Calculated properties

Sc4In3AlN8 (space group R3m), neutral Sc vacancy (site 2 of 4), 48-atom cell by r²SCAN+D3(BJ) (remark: doubtful: the moment doesn't fit the electron count, so bands are partly filled on this k-mesh) -> net spin moment of the cell 1.88 μB, largest spin moment on one atom 0.445 μB
tetragonal silver gallium sulfide, substitutional Y impurity at the Ag site, on 1 of 16 sublattice sites by r²SCAN+D3(BJ) (remark: doubtful: the moment doesn't fit the electron count, so bands are partly filled on this k-mesh) -> net spin moment of the cell 1.75 μB, largest spin moment on one atom 0.346 μB
sodium ferrite (space group Pc), substitutional Mn impurity at the Fe site, on 1 of 8 sublattice sites by DFT (PBEsol) (remark: doubtful: it relaxed to a cell whose proportions differ from the given one's by over 8%) -> net spin moment of the cell 1 μB, largest spin moment on one atom 3.296 μB
zinc sulfide (space group P3m1), substitutional Zr impurity at the Zn site (site 1 of 8), on 1 of 24 sublattice sites by DFT (PBEsol) (remark: doubtful: the moment doesn't fit the electron count, so bands are partly filled on this k-mesh) -> net spin moment of the cell 1.875 μB, largest spin moment on one atom 0.834 μB
CrHfCN (space group Cm), neutral missing C atom, 32-atom simulation cell by mBEEF (remark: doubtful) -> net spin moment of the cell 0.250 μB, largest spin moment on one atom 3.016 μB
BaLa2S4 (space group I-42d), Rb substituting for Ba, 1 in 4 by r²SCAN+rVV10 -> net spin moment of the cell 0.997 μB, largest spin moment on one atom 0.088 μB
NaLi2Sb (space group Fm-3m), neutral Li-on-Sb antisite, 32-atom cell by B1WC (remark: doubtful) -> net spin moment of the cell 0.250 μB, largest spin moment on one atom 0.007 μB
wolframite-type scandium tantalate (space group P2/c), substitutional Au impurity at the Sc site, on 1 of 4 sublattice sites by TASK -> net spin moment of the cell 2 μB, largest spin moment on one atom 0.963 μB
beta-indium monoselenide (space group P63/mmc), substitutional Re impurity at the Se site, 25% Re substitution by DFT (PBEsol) (remark: doubtful) -> net spin moment of the cell 0.000 μB, largest spin moment on one atom 0.000 μB
Mg5Ni (space group P-62m), substitutional Co impurity at the Ni site, on 1 of 6 sublattice sites by LAK (remark: doubtful) -> net spin moment of the cell 2.014 μB
SrPO3F (space group P21/c), S substituting for F, 1 in 4 by optB88-vdW -> net spin moment of the cell 1 μB, largest spin moment on one atom 0.662 μB
barium titanate (space group C2221), substitutional Co impurity at the Ti site (site 1 of 2), on 1 of 6 sublattice sites by DFT (r2SCAN) -> net spin moment of the cell 5 μB, largest spin moment on one atom 3.246 μB